First-principles data

LAK on r2SCAN geometries predicts that an O atom (bonded to 1 In, 1 Ga and 1 Zn; 2.85 Å from the defect) at an O vacancy holding one H (charge +1; as H on metal; the missing O was bonded to 1 In and 2 Ga; nearest metals Ga at 1.7 Å, In at 2.2 Å, Ga at 2.5 Å, Zn at 3.0 Å and Ga at 3.5 Å) in amorphous InGaZnO4 of low density (5.53 g/cm³) (remark: such values missed their lab check; a learned potential made the glass) has a quadrupole coupling C_Q of ¹⁷O of -4.20 MHz.
HSE06 on r2SCAN geometries gives an O atom (bonded to 1 In and 3 Zn; 3.13 Å from the defect) at an O vacancy holding two H (charge +2; as one H on metal and a hydroxyl; the missing O was bonded to 1 In, 1 Ga and 2 Zn; nearest metals Zn at 1.8 Å, Zn at 2.0 Å, Ga at 2.2 Å, In at 2.9 Å and Zn at 3.3 Å) in amorphous In-Ga-Zn oxide (In:Ga:Zn = 2:1:2) (remark: such values missed their lab check; a learned potential made the glass) a quadrupole coupling C_Q of ¹⁷O of -1.46 MHz.
LAK on r2SCAN geometries predicts that an O atom (bonded to 2 In and 1 Zn; 2.86 Å from the defect) at interstitial H (charge -1; as a hydroxyl; nearest metals In at 2.6 Å, Zn at 2.6 Å, In at 2.7 Å, Zn at 2.7 Å and In at 2.8 Å) in a-In–Ga–Zn–O with cation ratio In:Ga:Zn = 5:1:6 (remark: such values missed their lab check; a learned potential made the glass; the structure isn't a minimum in HSE06; it may ionize in a larger cell; metals trap two of the electrons, and in HSE06 such forms are almost never as stable as charge +1) has a quadrupole coupling C_Q of ¹⁷O of 4.29 MHz.
HSE06 on r2SCAN geometries gives an O atom (neighbours Ga at 1.82 Å (which has 4 O), Ga at 1.89 Å (4 O), Ga at 2.11 Å (5 O); 2.31 Å from the defect) at an O vacancy (charge +2; the missing O was bonded to 4 Ga; nearest metals Ga at 2.1 Å, Ga at 2.2 Å, Ga at 2.3 Å, Ga at 2.4 Å and Ga at 3.3 Å) in amorphous form of Ga₂O₃ (remark: such values missed their lab check; a learned potential made the glass) a quadrupole coupling C_Q of ¹⁷O of 6.55 MHz and a field-gradient asymmetry η of 0.23.
HSE06 on r2SCAN geometries gives an O atom (bonded to 1 In and 2 Zn at 1.90 to 2.14 Å) in a-In–Ga–Zn–O with cation ratio In:Ga:Zn = 1:1:2 (undefected host, quenched structure no. 5) (remark: such values missed their lab check; a learned potential made the glass) a quadrupole coupling C_Q of ¹⁷O of 3.94 MHz.
r²SCAN predicts that an O atom (bonded to 2 In and 1 Ga at 1.83 to 2.43 Å) in a-In–Ga–Zn–O with cation ratio In:Ga:Zn = 3:1:2 (undefected host, quenched structure no. 3) (remark: such values missed their lab check; a learned potential made the glass) has a quadrupole coupling C_Q of ¹⁷O of 6.13 MHz and a field-gradient asymmetry η of 0.19.
LAK on r2SCAN geometries gives an O atom (bonded to 3 In and 1 Ga at 1.87 to 2.56 Å) in amorphous In-Ga oxide (In:Ga = 3:1) (defect-free, quenched sample 2) (remark: such values missed their lab check; a learned potential made the glass) a quadrupole coupling C_Q of ¹⁷O of 2.98 MHz.
r²SCAN gives an O atom (bonded to 2 In and 1 Ga; 3.92 Å from the defect) at interstitial H (charge -1; as H on metal; nearest metals Ga at 1.6 Å, In at 1.9 Å, Ga at 2.7 Å, In at 2.9 Å and Ga at 3.0 Å) in amorphous oxide of In and Ga in the atomic ratio 1:1 (remark: such values missed their lab check; a learned potential made the glass; usually not the lowest form at this charge) a quadrupole coupling C_Q of ¹⁷O of 3.06 MHz and a field-gradient asymmetry η of 0.48.
r2SCAN with semicore states gives an O atom (bonded to 3 Ga at 1.84 to 1.93 Å) (the higher in coupling of 2 such) in amorphous oxide of Ga and Zn in the atomic ratio 5:1 (undefected host, quenched structure no. 2) (remark: such values missed their lab check; a learned potential made the glass) a quadrupole coupling C_Q of ¹⁷O of 5.64 MHz.
HSE06 on r2SCAN geometries predicts that an O atom (bonded to 2 In and 1 Ga; 2.46 Å from the defect) at interstitial H (charge +1; as a hydroxyl; nearest metals Ga at 2.3 Å, Ga at 2.4 Å, Ga at 2.5 Å, In at 3.1 Å and In at 3.2 Å) in amorphous In-Ga oxide (In:Ga = 1:5) (remark: such values missed their lab check; a learned potential made the glass) has a quadrupole coupling C_Q of ¹⁷O of 5.34 MHz.
HSE06 on r2SCAN geometries gives an O atom (bonded to 1 In, 1 Ga and 1 Zn at 1.83 to 2.13 Å) in a-In–Ga–Zn–O with cation ratio In:Ga:Zn = 2:1:1 (undefected host, quenched structure no. 2) (remark: such values missed their lab check; a learned potential made the glass) a quadrupole coupling C_Q of ¹⁷O of 5.18 MHz.
LAK on r2SCAN geometries predicts that an O atom (bonded to 3 In at 2.10 to 2.15 Å) (the higher in coupling of 2 such) in amorphous In-Ga-Zn oxide (In:Ga:Zn = 10:1:1) (defect-free, quenched sample 2) (remark: such values missed their lab check; a learned potential made the glass) has a quadrupole coupling C_Q of ¹⁷O of 4.51 MHz.